First-principles data

the gas-phase dissociation Hf(CF3)(OMe)3 → Hf(OMe)3 + CF3 | B2GP-PLYP-D3(BJ)//ωB97X-D3(BJ) (remark: not checked against measurements) | bond dissociation energy at 0 K 3.52 eV
gas-phase dissociation SiBr(NMe2) → SiBr + NMe2 | CCSD(T)//ωB97X-D3(BJ) (remark: not checked against measurements) | bond dissociation energy at 0 K 4.04 eV
removal of one chlorine atom from an isolated GeCl2(OH2) molecule to leave GeCl(OH2) | CCSD(T)//ωB97X-D3(BJ) (remark: not checked against measurements) | bond dissociation energy at 0 K 4.14 eV
gas-phase dissociation 1-C4F8 → C2F5 + C2F3, parent molecule: octafluoro-1-butene | PBE0-D3(BJ)//ωB97X-D3(BJ) (remark: not checked against measurements) | bond dissociation energy at 0 K 4.36 eV